At the r²SCAN+rVV10 on r²SCAN geometries level, the recoil ejection of HfF from the surface of restructured form of amorphous HfO2 with F (kick along the outward surface normal applied to HfF as a unit, 2 Hf-O and 3 Hf-F surface bonds, Hf 1.90 Å beneath the topmost atom, 1.19 nm² supercell, T = 0 K) (remark: not checked against measurements; a learned potential made the glass) shows a frozen-atom removal energy (to take neutral HfF far away with every atom frozen) of 20.31 eV.
At the r²SCAN+rVV10 on r²SCAN geometries level, the recoil ejection of Cl from the surface of (110) face of silicon with every top atom singly terminated by hydrogen and a subsequent HCl loading of 0.8 nm⁻² (primary knock-on atom Cl, 0.85 Å deeper than the outermost atom, 1 Cl–Si bond to the slab, directed along the normal toward vacuum, 1.25 nm² cell, 0 K) (remark: the same calculation in r2SCAN missed its lab check on differences between elements' cohesive energies) shows a frozen-atom removal energy (to take neutral Cl far away with every atom frozen) of 4.25 eV.